DFT results

hexagonal CrAsBr in P-6m2 (cell parameters taken from MoAsBr) was studied in rSCAN, where its net magnetic moment μ equals 0.96 μB/atom.

Within PBE0, monoclinic MnHgSe2 in Cm is found to have a net magnetic moment μ of 0.00 μB/atom.

Within LDA, trigonal MnSnN2 in P3m1 ((0001) in-plane biaxial strain of +0.75%) is found to have a net magnetic moment μ of 0.57 μB/atom.

Within PBE, hexagonal Ta3VPt9Cu3 in P-6m2 is found to have a net magnetic moment μ of 0.19 μB/atom.

Within PBE, orthorhombic Bi2TiFeO6 in Amm2 is found to have a net magnetic moment μ of 0.40 μB/atom.

orthorhombic Ti2NbVO8 in Immm ((010) in-plane biaxial strain of -2.4%) was studied in SCAN, where its net magnetic moment μ equals 0.17 μB/atom.

C14 Laves phase TiFe2 was studied in PBE (remark: doubtful), where its net magnetic moment μ equals 0.78 μB/atom.

Within PBE, L11 NiCu (remark: doubtful) is found to have a net magnetic moment μ of 0.10 μB/atom.

cubic Fe4C in Pm-3m (cell parameters taken from Fe4N) was studied in PW91, where its net magnetic moment μ equals 1.52 μB/atom.

cubic NaV2O4 in Fd-3m was studied in LDA, where its net magnetic moment μ equals 0.32 μB/atom.

BaCoF4 in Cmc21 (+0.5% biaxial strain in the (001) plane) was studied in r²SCAN, where its net magnetic moment μ equals 0.50 μB/atom.

Within MS2, L12 Ni3Mn in Pm-3m is found to have a net magnetic moment μ of 1.38 μB/atom. Experimentally, Ni3Mn (Pm-3m) has a saturation moment per atom of 1.02 μB (Cu3Au type (L1_2)).

Within PBEsol, tetragonal VWN2Se2 in P4/mmm is found to have a net magnetic moment μ of 0.19 μB/atom.

orthorhombic Fe2AuGe2 in Pmma was studied in PBE, where its net magnetic moment μ equals 0.76 μB/atom.

Co3Pd3In2Bi2 in Pmm2 (on the lattice of Co3Ag3In2Bi2) was studied in r²SCAN, where its net magnetic moment μ equals 0.45 μB/atom.

orthorhombic CoFe in Cmmm was studied in PBE, where its net magnetic moment μ equals 2.12 μB/atom. Measurements on CoFe (ordered CsCl type, Pm-3m) find a saturation moment per atom of 2.5 μB (298 K, atomically ordered, approximate value).

Within PBE+U, rhombohedral Ba3AgVO6 in R-3c is found to have a net magnetic moment μ of 0.00 μB/atom.

Within PBEsol, orthorhombic TiTaAl4 in F222 is found to have a net magnetic moment μ of 0.00 μB/atom.

Within PBE+U, hexagonal Sr3B2Cr3O12 in P-62m is found to have a net magnetic moment μ of 0.30 μB/atom.

orthorhombic Sr2GaMnO5F in Pmmm (sheared by +4.5% between the [100] and [001] axes) was studied in PBE (remark: not the ground state), where its net magnetic moment μ equals 0.30 μB/atom.

monoclinic GdAgW2O8 in C2/m was studied in PBE+U, where its net magnetic moment μ equals 0.58 μB/atom.

orthorhombic TaWRu2Co2 in Imm2 was studied in WC, where its net magnetic moment μ equals 0.11 μB/atom.

monoclinic CuIn2Al3O8 in Cm was studied in r²SCAN, where its net magnetic moment μ equals 0.01 μB/atom.

Within PBEsol, orthorhombic Ti2TaVO8 in Pmm2 (sheared by +1.5% between the [100] and [001] axes) is found to have a net magnetic moment μ of 0.13 μB/atom.

rhombohedral Mn2NF in R-3m (cell parameters taken from Fe2NF) was studied in PBE, where its net magnetic moment μ equals 1.17 μB/atom.

Within WC, Co3Mn2S2 in R-3m (-4.5% biaxial strain in the (0001) plane) is found to have a net magnetic moment μ of 1.01 μB/atom.

Within PBEsol, rhombohedral Li4MnCo3O8 in R-3m ((0001) in-plane biaxial strain of -3%) is found to have a net magnetic moment μ of 0.13 μB/atom.

Within PBEsol, TaReS4 in P-6m2 is found to have a net magnetic moment μ of 0.00 μB/atom.

hexagonal ScMn6Ge6 in P6/mmm (+2% strain applied along the [1-100] axis) was studied in PBE, where its net magnetic moment μ equals 0.90 μB/atom.

Within RPBE, Ba3IrMn2O9 in R3m (-1.5% biaxial strain in the (0001) plane) is found to have a net magnetic moment μ of 0.05 μB/atom.

triclinic FeCoV2O6 in P-1 was studied in PBE+U, where its net magnetic moment μ equals 0.10 μB/atom.

CuSe2O5 in C2/c was studied in rev-vdW-DF2 (remark: not the ground state), where its net magnetic moment μ equals 0.12 μB/atom.